Simulation summary

1. In5Te2SeS2 (C2/m), neutral Se-on-Te antisite, 30-atom cell, from the pure elements: MACE-MPA-0 (machine-learned potential) defect formation enthalpy ΔH_f -0.32 eV
2. (10-11) Nb3N2 surface (R-3c, No. 167), slab thickness = 8.7 Å: HSE06 hybrid DFT vacuum work function 3.19 eV
3. AgCu2PS4 (Pmn21), Mn substituting for Ag, 1 in 4: DFT (PBEsol) theoretical widest gap in the density of states around E_F 0.324 eV, theoretical occupied-unoccupied gap 0.262 eV
4. Sc4RuPd3 (P4/mmm, No. 123), Ni_Ru defect, site fraction 1/4: MACE-MPA-0 (machine-learned potential) ΔE_sub 0.37 eV
5. YPt2In, slab model of the (010) surface, ≈9-Å-thick layer with the outermost In substituted by Cd, indices in the ordered crystal's lattice basis: v2-sregTM density of electronic states g(E) within roughly 0.2 eV on either side of the Fermi level 0.528 states/eV per atom
6. HfZrBi (I4mm, No. 107), neutral Va_Zr defect, simulation box of 27 atoms: r²SCAN+SOC density of electronic states g(E) within roughly 0.4 eV on either side of the Fermi level 0.630 states/eV per atom
7. (100) PdPb2 surface (I4/mcm, No. 140), slab thickness = 10.3 Å: rev-vdW-DF2 (remark: doubtful) density of electronic states g(E) within roughly 0.2 eV on either side of the Fermi level 0.637 states/eV per atom
8. MnAlSi (I4mm), (110) surface, 6.4 Å film: optPBE-vdW net magnetization 0.44 μ_B/atom
9. La2SnI2 (P-3m1, No. 164), free-standing 2D crystal, layer count 1: r²SCAN+D3(BJ) formation energy per atom -1.53 eV/atom
10. (11-20) AgF2H surface (R-3m, No. 166), slab thickness = 3.7 Å: SevenNet-0+D3(BJ) (machine-learned potential) surface energy γ 0.26 J m⁻²
11. RhPt4, slab model of the (110) surface, ~9 Å thick ({210} of the parent cubic lattice), outermost Pt replaced by Pd: PBEsol+SOC vacuum work function 4.98 eV
12. Fe2Pt2Ni5 (C2/m), (100) surface, 12.0 Å film: vdW-DF-cx vacuum work function 4.96 eV
13. Hf3RhS6 (R-3, No. 148): HSE06 hybrid DFT theoretical electronic band gap 0.00 eV
14. (001) Ni2AuCu8 surface (C2/m, No. 12), slab thickness = 16.5 Å: EAM (force field) surface energy γ 1.85 J m⁻²
15. MgAl2HfO6 (R3, No. 146): RPA@r²SCAN formation energy per atom -3.38 eV/atom
16. Sr2Ag2In (C2/c, No. 15): r2SCAN meta-GGA a-axis lattice constant 10.67 Å, unit cell dimension b 6.161 Å, unit cell dimension c 8.870 Å, calculated density 5.932 g/cm³, average nearest-neighbor distance 3.040 Å, cell angle beta (conventional cell) 103.8 degrees